First-principles data

In4GaAl3N8 (Cm), neutral N vacancy (site 3 of 8), 32-atom cell, from the pure elements by DFT-HSE06 (remark: doubtful: it includes the strain energy of another functional's geometry) -> E_f 4.07 eV
Pd₃Pt₅ (P4/mmm, tetragonal), neutral missing Pd atom (v_Pd) (site 2 of 2), 32-atom supercell, Pt-rich conditions by r2SCAN+SOC (remark: doubtful: it includes the strain energy of another functional's geometry) -> E_f 1.05 eV
Al₂InTi₉ (P4/mmm, tetragonal), neutral missing Ti atom (v_Ti) (site 2 of 4), 24-atom simulation cell, with respect to the elemental phases by MS-B86bl (remark: doubtful: it includes the strain energy of another functional's geometry) -> E_f 2.28 eV
In₃RuY₂ (P6₃/mmc, hexagonal), neutral In-on-Ru antisite defect (In_Ru), 36-atom simulation cell, with respect to the elemental phases by WC (remark: doubtful: it includes the strain energy of another functional's geometry) -> E_f -0.01 eV
Hf₃OZr (P1, triclinic), neutral native O interstitial (Oᵢ), 30-atom simulation cell, with respect to the elemental phases by MACE-MPA-0 (machine-learned potential) -> E_f -5.47 eV
C₃MoSi₂ (P6₃mc, hexagonal), neutral Si-on-Mo antisite defect (Si_Mo), 48-atom simulation cell, with respect to the elemental phases by DFT-HSE06 (remark: doubtful: it includes the strain energy of another functional's geometry) -> E_f -0.68 eV
As₂BiSeY₄ (P2/m, monoclinic), neutral Y-on-Bi antisite defect (Y_Bi), 32-atom simulation cell, with respect to the elemental phases by DFT-PBEsol -> E_f 5.35 eV
Ba₂O₆RuZr (Fm3̄m, cubic), neutral Zr-on-Ba antisite defect (Zr_Ba), 30-atom simulation cell, with respect to the elemental phases by DFT-r2SCAN -> E_f 1.04 eV
As₃Be₄Rb (P4/mmm, tetragonal), neutral native Be interstitial (Beᵢ), 64-atom simulation cell, with respect to the elemental phases by DFT-HSE06 (remark: doubtful: it includes the strain energy of another functional's geometry) -> E_f 3.79 eV
GaMg₃Ni₂ (Fd3̄m, cubic), neutral C interstitial defect (Cᵢ), 24-atom simulation cell, with respect to the elemental phases by DFT (LDA) (remark: doubtful: it includes the strain energy of another functional's geometry) -> E_f 3.16 eV
C₄Ta₂TiW (Cmmm, orthorhombic), neutral missing C atom (v_C) (next to 2 Ta, 2 Ti and 2 W), 32-atom simulation cell, with respect to the elemental phases by DFT-PBEsol -> E_f -0.04 eV
C₈Hf₂Mo₃Ta₃ (P1, triclinic), neutral missing Ta atom (v_Ta) (site 3 of 3), 32-atom simulation cell, with respect to the elemental phases by BEEF-vdW (remark: doubtful: it includes the strain energy of another functional's geometry) -> E_f 4.04 eV
MoNb₂W (P4/mmm, tetragonal), neutral W-on-Mo antisite defect (W_Mo), 32-atom simulation cell, with respect to the elemental phases by DFT-r2SCAN -> E_f 0.20 eV
Y6ScAlN8 (P2/m), neutral Y vacancy (site 1 of 4), 32-atom cell, from the pure elements by DFT-r2SCAN -> E_f 9.28 eV
Pb2CdSnSe4 (P2/m), neutral Sn-on-Cd antisite, 32-atom cell, from the pure elements by revTPSS (remark: doubtful: it includes the strain energy of another functional's geometry) -> E_f -0.09 eV
Al₄NP₃ (Amm2, orthorhombic), neutral missing N atom (v_N), 32-atom simulation cell, with respect to the elemental phases by DFT-HSE06 (remark: doubtful: it includes the strain energy of another functional's geometry) -> E_f 3.42 eV
SrAg4In8 (C2/m), neutral In interstitial, 26-atom cell, from the pure elements by DFT-r2SCAN -> E_f 1.93 eV
AgBiSn (F4̄3m, cubic), neutral Sn-on-Ag antisite defect (Sn_Ag), 24-atom simulation cell, with respect to the elemental phases by DFT-PBEsol -> E_f 0.32 eV
HfO₆Pb₂Ti (Cm, monoclinic), neutral missing O atom (v_O) (site 2 of 4), 30-atom simulation cell, with respect to the elemental phases by r2SCAN+rVV10 -> E_f 5.60 eV
In₄SSe₃ (P3m1, trigonal), neutral missing In atom (v_In) (site 4 of 4), 32-atom simulation cell, with respect to the elemental phases by DFT (LDA) (remark: doubtful: it includes the strain energy of another functional's geometry) -> E_f 2.89 eV
As₂Ga₄PSb (Amm2, orthorhombic), neutral missing Sb atom (v_Sb), 32-atom simulation cell, with respect to the elemental phases by DFT (LDA) (remark: doubtful: it includes the strain energy of another functional's geometry) -> E_f 2.40 eV
ScPd6Sb (P4/mmm), neutral Sc vacancy, 32-atom cell, from the pure elements by N12 (remark: doubtful: it includes the strain energy of another functional's geometry) -> E_f 4.34 eV
LaMgSb₂ (P4/nmm, tetragonal), neutral missing Sb atom (v_Sb) (8-fold site), 64-atom simulation cell, with respect to the elemental phases by MACE-MPA-0 (machine-learned potential) -> E_f 1.80 eV
Ir₃Ti₅ (P6₃/mcm, hexagonal), neutral N interstitial defect (Nᵢ), 32-atom simulation cell, with respect to the elemental phases by vdW-DF3-opt1 (remark: doubtful: it includes the strain energy of another functional's geometry) -> E_f -3.86 eV
S₃Se₅TaW₃ (Pm, monoclinic), neutral missing W atom (v_W) (next to 1 S and 5 Se), 24-atom simulation cell, with respect to the elemental phases by r2SCAN+D3(BJ) -> E_f 4.89 eV
HfS₆Se₂Zr₃ (P1, triclinic), neutral Li interstitial defect (Liᵢ), 24-atom simulation cell, with respect to the elemental phases by rVV10 (remark: doubtful: it relaxed to a cell whose proportions differ from the given one's by over 8%) -> E_f -1.77 eV
Cu₃Ga₄IrSr₂ (P4̄m2, tetragonal), neutral native Ga interstitial (Gaᵢ), 30-atom simulation cell, with respect to the elemental phases by DFT-PBEsol -> E_f 1.22 eV
CuGaRhTa (F4̄3m, cubic), neutral Ga-on-Rh antisite defect (Ga_Rh), 32-atom simulation cell, with respect to the elemental phases by PET-MAD-S 1.6 (machine-learned potential) -> E_f 2.45 eV
Al₇Ni₅Rh₂ (P2/m, monoclinic), neutral missing Al atom (v_Al) (site 2 of 4), 28-atom simulation cell, with respect to the elemental phases by SOGGA -> E_f 2.93 eV
Al₄CuTi₅ (P4/mmm, tetragonal), neutral missing Al atom (v_Al) (site 1 of 2), 40-atom simulation cell, with respect to the elemental phases by PET-OMat-S (machine-learned potential) -> E_f 2.67 eV
Hf3TaN4 (Pmm2), neutral Ta vacancy, 32-atom cell, from the pure elements by DFT-r2SCAN -> E_f 1.95 eV
Co₃Ga₂IrMn₂ (P4̄m2, tetragonal), neutral Ga-on-Ir antisite defect (Ga_Ir), 32-atom simulation cell, with respect to the elemental phases by DFT-r2SCAN -> E_f 0.63 eV